## kyanite (Al₂SiO₅), Bi dopant on an Al site (site 4 of 4), on 1 of 8 sublattice sites
HSE06 results
substitution energy: 7.83 eV

## SnGeSe₂, Bi dopant on a Se site (next to 2 Ge and 1 Sn) in a sheet, on 1 of 16 sublattice sites
SG4 results
remark: doubtful
substitution energy: 1.39 eV

## trigonal ZrSn₂Se₆ [#164], P dopant on a Se site (site 3 of 3), on 1 of 24 sublattice sites
HSE06+D3(BJ) results
remark: doubtful: it includes the strain energy of another functional's geometry
substitution energy: 2.26 eV

## Zr3AlC2 MAX phase [P63/mmc], Hg substituting for Al, 1 in 6
r2SCAN+D3(BJ)+SOC results
substitution energy: 0.11 eV

## tetragonal Pd₅SnSe [#123], Pb dopant on a Sn site, on 1 of 4 sublattice sites
GGA-PBEsol results
substitution energy: 1.00 eV

## hexagonal Co₃Si [#194], Cu dopant on a Co site, on 1 of 18 sublattice sites
r2SCAN+rVV10 results
substitution energy: 0.34 eV

## Ti3Ta3Ge4 [C2], Si substituting for Ge (site 2 of 3), 1 in 12
r2SCAN+SOC results
remark: doubtful: it includes the strain energy of another functional's geometry
substitution energy: -0.49 eV

## orthorhombic Cu₂SiS₃ [#43], Te dopant on a S site (site 3 of 3), on 1 of 12 sublattice sites
r2SCAN+D3(BJ)-ATM results
remark: doubtful: it includes the strain energy of another functional's geometry
substitution energy: 1.28 eV

## rhombohedral MnNiF₆ [#148], Sn dopant on a Mn site, on 1 of 4 sublattice sites
r²SCAN results
substitution energy: 0.02 eV

## La2IrPt3Ga4 [C222], Pb substituting for Ga (site 2 of 3), 1 in 12
HSE06 results
remark: doubtful: it includes the strain energy of another functional's geometry
substitution energy: 1.17 eV

## trigonal PdTe₂ [#164], Co dopant on a Pd site, on 1 of 9 sublattice sites
HSE06 results
substitution energy: 0.63 eV

## Cd3SbClI2 [Pm], Te substituting for I (2-fold site), 1 in 8
PET-OMAD-S (machine-learned potential) results
remark: doubtful: it relaxed to a cell whose proportions differ from the given one's by over 8%
substitution energy: 1.39 eV

## tetragonal Hf₂Si [#140], Ga dopant on a Hf site, on 1 of 16 sublattice sites
OFR2 results
remark: doubtful: it includes the strain energy of another functional's geometry
substitution energy: 1.79 eV

## monoclinic Ti₂IrSi₂ [#12], Ru dopant on an Ir site, on 1 of 6 sublattice sites
GGA-PBEsol results
substitution energy: 0.45 eV

## tetragonal B₃As₂Sb [#119], Se dopant on an As site, on 1 of 10 sublattice sites
r²SCAN results
remark: doubtful
substitution energy: 1.92 eV

## monoclinic Sn₃Ge₅ [#8], Al dopant on a Sn site (site 3 of 3), on 1 of 12 sublattice sites
GGA-PBEsol results
substitution energy: 0.05 eV